HSE06-D3(BJ)//r2SCAN+rVV10 run on clean Ge(001)-2×1, strained by +1.5% in its plane, reaction AsH3(g) → AsH2* + H* (dissociative adsorption) at the two atoms of one dimer (bare Ge and bare Ge), 2.64 nm² cell (remark: r2SCAN+rVV10 missed its lab check on barriers) finished: activation barrier from the adsorbed state = 0.76 eV, apparent activation energy (TS relative to the separated reactants) = -0.19 eV, reverse activation energy = 1.65 eV
r2SCAN+rVV10 run on amorphous Si3N4 with 4.3 NH2 and 4.3 NH per nm², carrying the product of N-H* + Ru(C6H6)(chd) → N-Ru(C6H6)(chd·H)*, reaction Ru(C6H6)(chd·H)* + H2 → RuH(C6H6)* + chd·H2, 1.16 nm² cell (remark: not checked against measurements; a lower path may exist; a spin crossing wasn't calculated; its edge-sharing tetrahedra may be unusually reactive; one patch of a glass that a learned potential made; the precursor's own reaction is doubtful; the slab has a lower form) finished: E_a from the adsorbed state = 0.41 eV, apparent barrier (transition state vs. separated reactants) = 0.29 eV
HSE06-D3(BJ)//r2SCAN+rVV10 run on Si(100)-(2×1), with one Cl on each dimer atom, etch step (*Ge)2SiCl2 + HCl(g) → (*Ge)SiCl3 + *GeH (HCl breaking the Si-Ge back bond; once the site has reacted with 1 Cl2; Ge in place of two of the site's Si neighbours), 1.18 nm² cell (remark: r2SCAN+rVV10 missed its lab check on barriers; a lower path may exist; includes the strain of a crowded layer) finished: intrinsic activation energy (relative to the adsorbed reactant) = 1.98 eV, energy of the transition state relative to the isolated reactants = 1.80 eV, reverse activation energy = 1.83 eV, overall barrier (largest rise from any state to a later one) = 1.98 eV
r2SCAN+rVV10 run on Ge-terminated Si(001)-(2×1), clean apart from the reaction site, with Ge as the top atomic layer, reaction Cl* + H* → HCl(g) (recombinative desorption) at neighbouring atoms of two dimers in one row (Ge-Cl and Ge-H), surface cell area 2.36 nm² (remark: this method missed its lab check on barriers) finished: E_a = 1.31 eV, reverse reaction barrier relative to the adsorbed product state = 0.00 eV, maximum uphill energy along the full pathway through desorption, from any state to any later one = 1.76 eV
r2SCAN+rVV10 run on amorphous SiO2 with a methylated surface, used as a model of SiOCH, having 2.8 Si-CH3 and 1.4 OH per square nanometer, reaction O-H* + PH3 → O-PH2* + H2, 1.45 nm² surface unit cell (remark: this method missed its lab check on barriers; one patch of a glass that a learned potential made; the slab may have a lower form) finished: E_a from the adsorbed state = 3.04 eV, apparent barrier (transition state vs. separated reactants) = 2.63 eV
r2SCAN+rVV10 run on amorphous HfO2 with 6.7 OH per nm², reaction O-H* + Ti(OiPr)4 → O-Ti(OiPr)3* + iPrOH (first ligand exchange), 1.19 nm² cell (remark: this method missed its lab check on barriers; crowded by its periodic images; one patch of a glass that a learned potential made) finished: activation barrier from the adsorbed state = 0.47 eV, apparent activation energy (TS relative to the separated reactants) = -2.17 eV, reverse reaction barrier relative to the adsorbed product state = 0.21 eV
ωB97M-V//r2SCAN+rVV10 run on clean tetragonal SrTiO3(001) with TiO2 as the outermost layer, etch step Cl2(g) → Cl (on 1 O and 1 Ti) + Cl (on 1 Ti) (Cl2 breaking its Cl-Cl bond), surface unit cell of 1.21 nm² (remark: not checked against measurements; a lower path may exist) finished: intrinsic activation energy (relative to the adsorbed reactant) = 0.41 eV, energy of the transition state relative to the isolated reactants = 0.11 eV, reverse activation energy = 1.29 eV
rev-vdW-DF2//r2SCAN+rVV10 run on W(110) clean surface, reaction SiH3* → SiH2* + H* (further dissociation; following SiH4 → SiH3* + H*; the grafted Si is bonded to three W of the surface), surface cell area 1.13 nm² (remark: not checked against measurements) finished: E_a = 0.04 eV, reverse activation energy = 0.41 eV
r2SCAN+rVV10 run on TiN(111), with a full layer of O in the places of the next N, and H on one O in three, reaction O-H* + Si(nPr)(OMe)3 → O-Si(nPr)(OMe)2* + MeOH (Si(nPr)(OMe)3 = trimethoxy(propyl)silane), 0.93 nm² cell (remark: this method missed its lab check on barriers; includes a surface proton's move) finished: E_a from the adsorbed state = 0.93 eV
RPBE//r2SCAN+rVV10 run on 1 ML H(fcc)/Ru(0001), reaction HfCl4 → HfCl3* + Cl*, 1.01 nm² surface unit cell (remark: r2SCAN+rVV10 missed its lab check on barriers) finished: E_a from the adsorbed state = 1.84 eV, apparent barrier (transition state vs. separated reactants) = 2.11 eV
ωB97M-V//r2SCAN+rVV10 run on amorphous Al2O3 with 7.2 OH/nm², reaction O-H* + SiH3Cl → O-SiH3* + HCl, 1.11 nm² surface unit cell (remark: r2SCAN+rVV10 missed its lab check on barriers; a higher saddle may lie on the way; includes a surface proton's move; one patch of a glass that a learned potential made; other bonds change too; the saddle may be that of another motion; the slab has a lower form) finished: E_a from the adsorbed state = 0.64 eV
optB88-vdW//r2SCAN+rVV10 run on amorphous TiO2 with 4.1 OH/nm², reaction BuPO3H2 → O2P(OH)Bu* + H* (by O-H scission; BuPO3H2 = butylphosphonic acid), 1.46 nm² surface unit cell (remark: r2SCAN+rVV10 missed its lab check on barriers; one patch of a glass that a learned potential made) finished: E_a from the adsorbed state = 0.37 eV, apparent barrier (transition state vs. separated reactants) = -1.86 eV
ωB97M-V//r2SCAN+rVV10 run on hydroxylated m-ZrO2(-111), OH_br density = 4.5 nm⁻² (br = bridging), reaction O-H* + Hf(NMe2)4 → O-Hf(NMe2)3* + HNMe2 (first ligand exchange), surface cell area 1.33 nm² (remark: r2SCAN+rVV10 missed its lab check on barriers) finished: activation barrier from the adsorbed state = 0.41 eV, apparent activation energy (TS relative to the separated reactants) = -2.85 eV, reverse reaction barrier relative to the adsorbed product state = 0.84 eV, maximum uphill energy along the full pathway through desorption, from any state to any later one = 0.68 eV
HSE06-D3(BJ)//r2SCAN+rVV10 run on H-covered 4H-SiC(0001) with bilayer steps, apart from the reacting sites, reaction NH3(g) → NH2* + H* (dissociative adsorption; NH2 goes to the Si atom and H to the C atom) at an atom of a step's edge and a top atom bonded to it (bare C and bare Si), surface cell area 2.62 nm² (remark: r2SCAN+rVV10 missed its lab check on barriers) finished: activation barrier from the adsorbed state = 0.74 eV, apparent activation energy (TS relative to the separated reactants) = -1.16 eV, reverse activation energy = 2.40 eV
RPBE//r2SCAN+rVV10 run on clean (110) face of GaAs, reaction P (adatom) + As (top layer) → P (top layer) + As (adatom) (an adatom's exchange into the top layer), surface cell area 1.35 nm² (remark: not checked against measurements; a lower path may exist) finished: E_a = 0.67 eV, reverse activation energy = 0.87 eV